Calculated properties

| compound | symmetry | functional | incompressibility [GPa] |
|---|---|---|---|
| BaGa2GeO6 | R-3 | r²SCAN | 116 |
| Ca3MgC4N8 | R-3m | HSE06 | 78 |
| CuZr₂Ti | P4mm, tetragonal | PET-MAD-S 1.6 (machine-learned potential) | 96 |
| BeRbP | P6₃/mmc, hexagonal | PBEsol | 46 |